Crystal, Space group, Functional, Result
CsBa2Bi2O7, I4/mmm, DFT-r2SCAN, rms Fermi velocity 5.58 10⁵ m/s; plasma frequency along the a axis 2.65 eV; plasma frequency ωp along b 2.65 eV; Drude plasma frequency for E ∥ c 0.41 eV
cubic BeNi2Si, Fm-3m, DFT-r2SCAN, rms Fermi velocity 7.38 10⁵ m/s; plasma frequency along the a axis 7.58 eV; plasma frequency ωp along b 7.58 eV; Drude plasma frequency for E ∥ c 7.58 eV
Zr4NbC5, R-3m, DFT-r2SCAN, rms Fermi velocity 5.58 10⁵ m/s; plasma frequency along the a axis 4.02 eV; plasma frequency ωp along b 4.02 eV; Drude plasma frequency for E ∥ c 3.68 eV
2H-niobium diselenide, -, DFT-r2SCAN, "rms Fermi velocity 2.91 10⁵ m/s; plasma frequency along the a axis 3.35 eV; plasma frequency ωp along b 3.35 eV; Drude plasma frequency for E ∥ c 2.26 eV; r2SCAN mean in-plane plasma frequency ωp,∥ 3.35 eV"
IrTe2, P-3m1, DFT-r2SCAN, rms Fermi velocity 6.70 10⁵ m/s; plasma frequency along the a axis 5.62 eV; plasma frequency ωp along b 5.62 eV; Drude plasma frequency for E ∥ c 4.18 eV
tetragonal Ga4ZnCu, P4/mmm, DFT-r2SCAN, rms Fermi velocity 10.78 10⁵ m/s; plasma frequency along the a axis 8.33 eV; plasma frequency ωp along b 8.33 eV; Drude plasma frequency for E ∥ c 4.68 eV
NbSi, Cmcm, DFT-r2SCAN, rms Fermi velocity 5.85 10⁵ m/s; plasma frequency along the a axis 4.70 eV; plasma frequency ωp along b 4.84 eV; Drude plasma frequency for E ∥ c 6.71 eV
tetragonal InIr2B2, I4/mmm, DFT-r2SCAN, rms Fermi velocity 3.74 10⁵ m/s; plasma frequency along the a axis 3.30 eV; plasma frequency ωp along b 3.30 eV; Drude plasma frequency for E ∥ c 2.94 eV
tetragonal CoTa2, I4/mcm, DFT-r2SCAN, rms Fermi velocity 3.15 10⁵ m/s; plasma frequency along the a axis 3.63 eV; plasma frequency ωp along b 3.63 eV; Drude plasma frequency for E ∥ c 3.54 eV
orthorhombic ReY2C2, Pnma, DFT-r2SCAN, rms Fermi velocity 3.23 10⁵ m/s
Pd4Ge, P-421c, DFT-r2SCAN, rms Fermi velocity 4.17 10⁵ m/s; plasma frequency along the a axis 3.90 eV; plasma frequency ωp along b 3.90 eV; Drude plasma frequency for E ∥ c 2.62 eV
triclinic BiPb2Ba3O9, P-1, DFT-r2SCAN, rms Fermi velocity 8.69 10⁵ m/s; plasma frequency along the a axis 2.88 eV; plasma frequency ωp along b 3.01 eV; Drude plasma frequency for E ∥ c 2.69 eV
tetragonal Ag4TeSe5, I4/m, DFT-r2SCAN, rms Fermi velocity 5.47 10⁵ m/s
tetragonal Pt2NiTa, I4/mmm, DFT-r2SCAN, rms Fermi velocity 5.42 10⁵ m/s; plasma frequency along the a axis 4.39 eV; plasma frequency ωp along b 4.39 eV; Drude plasma frequency for E ∥ c 4.91 eV
rhombohedral Au2Pt3, R-3m, DFT-r2SCAN, rms Fermi velocity 5.06 10⁵ m/s; plasma frequency along the a axis 7.12 eV; plasma frequency ωp along b 7.12 eV; Drude plasma frequency for E ∥ c 5.81 eV
rhombohedral InRh3Ca2, R-3m, DFT-r2SCAN, rms Fermi velocity 4.61 10⁵ m/s; plasma frequency along the a axis 3.62 eV; plasma frequency ωp along b 3.62 eV; Drude plasma frequency for E ∥ c 4.24 eV
hR24-tungsten triboride, -, DFT-r2SCAN, rms Fermi velocity 6.32 10⁵ m/s; plasma frequency along the a axis 3.13 eV; plasma frequency ωp along b 3.13 eV; Drude plasma frequency for E ∥ c 3.36 eV
3R-calcium digermanide, -, DFT-r2SCAN, rms Fermi velocity 4.57 10⁵ m/s; plasma frequency along the a axis 1.62 eV; plasma frequency ωp along b 1.62 eV; Drude plasma frequency for E ∥ c 2.30 eV
orthorhombic Ga3Ba3Si, Imm2, DFT-r2SCAN, rms Fermi velocity 2.67 10⁵ m/s; plasma frequency along the a axis 2.05 eV; plasma frequency ωp along b 1.66 eV; Drude plasma frequency for E ∥ c 0.67 eV
orthorhombic perovskite NbSrO3, -, DFT-r2SCAN, rms Fermi velocity 6.67 10⁵ m/s
orthorhombic CuPt3, Cmmm, DFT-r2SCAN, rms Fermi velocity 6.40 10⁵ m/s; plasma frequency along the a axis 7.24 eV; plasma frequency ωp along b 6.82 eV; Drude plasma frequency for E ∥ c 8.10 eV
cubic NiMo3, Pm-3n, DFT-r2SCAN, rms Fermi velocity 3.48 10⁵ m/s; plasma frequency along the a axis 4.92 eV; plasma frequency ωp along b 4.92 eV; Drude plasma frequency for E ∥ c 4.92 eV
Ba3As4O12, Im-3m, DFT-r2SCAN, rms Fermi velocity 9.27 10⁵ m/s; plasma frequency along the a axis 3.62 eV; plasma frequency ωp along b 3.62 eV; Drude plasma frequency for E ∥ c 3.62 eV
orthorhombic Ga3Hf2, Fdd2, DFT-r2SCAN, rms Fermi velocity 4.51 10⁵ m/s; plasma frequency along the a axis 3.24 eV; plasma frequency ωp along b 2.88 eV; Drude plasma frequency for E ∥ c 4.31 eV
ZrTa2N, P4/nmm, DFT-r2SCAN, rms Fermi velocity 4.38 10⁵ m/s; plasma frequency along the a axis 4.83 eV; plasma frequency ωp along b 4.83 eV; Drude plasma frequency for E ∥ c 3.84 eV
orthorhombic Al3AuY3, Cmcm, DFT-r2SCAN, rms Fermi velocity 2.79 10⁵ m/s; plasma frequency along the a axis 2.73 eV; plasma frequency ωp along b 2.44 eV; Drude plasma frequency for E ∥ c 2.28 eV